We ran r2SCAN+rVV10 on a gain peak (mostly the antisymmetric deformation of CH3 bonded to C) in the infrared difference spectrum (after less before, reacting groups only, field normal to the surface, 20 cm-1 line width) of the step O-H* + SiMe3(OEt) → O-SiMe2(OEt)* + CH4 on α-cristobalite SiO2(101) with 4.9 single silanols per nm² (1.6 nm² cell) (remark: such values missed their lab check in r2SCAN+rVV10; the product may have lower forms) and found that its ν̃_harm is 1479 cm^-1.